Co3RhPt2Al8 in Cm by LDA (remark: doubtful: it includes the strain energy of another functional's geometry) -> ΔE_mix vs. R-3m Co2PtAl4 and R-3m Rh2PtAl4 5.033 meV per atom